Simulation summary

Within r2SCAN, monoclinic Ca2 Mo1 Nb1 O6 in P2₁/c, No. 14 is found to have a calculated Eg^dir of 0.92 eV.
monoclinic Ir1 S1 Sb1 in P2₁/c, No. 14 (ISPIN = 1) was studied in r2SCAN, where its calculated Eg^dir equals 1.35 eV.